At the PBEsol level, Si: silicon with 2 Si removed, in charge state −1, structure a40d67 shows an energy from the start of -1.29 eV.
According to PBEsol, HfO2: the (−111) surface of monoclinic HfO2 with 1 N, 1 O and 2 H added, structure 475d56 has an energy from the start of 0.14 eV.
At the PBEsol level, SiO2: α-quartz with 1 Al and 1 H added, and 2 O and 1 Si removed, in charge state +2, structure be6b2f shows an energy from the start of -1.15 eV.
At the PBEsol level, SiC: 4H-SiC with 1 B and 1 N added, and 1 C removed, structure 37669b shows an energy from the start of -2.26 eV.